At the GGA-PBEsol level, the Pt-Cu compound PtCu (R-3m, No. 166) (in the PtAg lattice) shows an average nearest-neighbor distance of 2.779 Å and an average distance from the Cu site to its 12 nearest neighbors of 2.806 Å.

At the GGA-PBEsol level, platinum silicide (Pt2Si) (P63/mmc, No. 194) (in the Ni2Si lattice) shows an average nearest-neighbor distance of 2.309 Å and a mean distance between the Pt site and its first-shell neighbors of 2.497 Å.

According to GGA-PBEsol, ruthenium germanide (RuGe) (Pm-3m, No. 221) (+2.4% strain along the [001] axis, no transverse cell relaxation) has an average nearest-neighbor distance of 2.618 Å, a smallest first-neighbour distance of germanium of 2.618 Å and a distance from Ge to its farthest first-shell neighbor of 2.618 Å.

According to GGA-PBE, a freestanding sheet of ordered In2S0.5SeTe1.5 has an average nearest-neighbor distance of 2.700 Å, a thickness t measured between outermost atomic centres of 7.039 Å, a unit-cell parameter a of 4.264 Å, a lattice parameter b of 7.365 Å and an average distance from the In site to its 6 nearest neighbors of 3.053 Å.

According to GGA-PBEsol, L10 CuNi (P4/mmm) (+3% uniaxial strain along [100], other dimensions held) has an average nearest-neighbor distance of 2.466 Å, a smallest first-neighbour distance of copper of 2.466 Å and a distance from Cu to its farthest first-shell neighbor of 2.540 Å.

At the GGA-PBE level, CdMgSSe (P3m1) (+1.5% biaxial strain in the (0001) plane, other dimensions held) shows an average nearest-neighbor distance of 2.546 Å, a smallest first-neighbour distance of magnesium of 2.481 Å and a distance from Mg to its farthest first-shell neighbor of 2.613 Å.

At the GGA-PBE level, Sb2GaP2As (Imm2, No. 44) (in the In2GaP2As lattice) shows an average nearest-neighbor distance of 2.495 Å and an average distance from the Sb site to its 4 nearest neighbors of 2.643 Å.

According to GGA-PBEsol, a sheet of ZrTi2S6 has an average nearest-neighbor distance of 2.420 Å, a thickness t measured between outermost atomic centres of 2.919 Å, a unit-cell parameter a of 3.458 Å, a lattice parameter b of 17.94 Å and an average distance from the Ti site to its 6 nearest neighbors of 2.420 Å.

At the GGA-PBEsol level, a freestanding sheet of sodium gallium telluride (NaGaTe2) shows an average nearest-neighbor distance of 2.891 Å, a thickness t measured between outermost atomic centres of 7.152 Å, a unit-cell parameter a of 3.517 Å and an average distance from the Na site to its 4 nearest neighbors of 3.060 Å.

According to GGA-PBE, BiY2SbO7 (Imma, No. 74) (applied [001]–[010] shear of +3.6%) has an average nearest-neighbor distance of 2.129 Å, a smallest first-neighbour distance of antimony of 1.987 Å and a distance from Sb to its farthest first-shell neighbor of 2.014 Å.

According to GGA-PBE, InGa3Al2P6 (Cm) (on the lattice of InGa3Al2As6) has an average nearest-neighbor distance of 2.489 Å and an average distance from the P site to its 4 nearest neighbors of 2.520 Å.

According to r²SCAN, In2Al5PAs6 (Cm) (+5.4% shear strain between [100] and [010]) has an average nearest-neighbor distance of 2.455 Å, a smallest first-neighbour distance of indium of 2.593 Å and a distance from In to its farthest first-shell neighbor of 2.633 Å.